DFT results

Task: estimate the DFT-r2SCAN result for the (010) surface of Ca2CuO3 (Immm) (7.6 Å film).
Answer: electron affinity (EA) 3.4 eV

Task: estimate the DFT-PBE result for a neutral Si vacancy in Co2ZrSi2 (I4/mmm) (25-atom cell, from the pure elements) (remark: doubtful: it includes the strain energy of another functional's geometry).
Answer: formation enthalpy 3.3 eV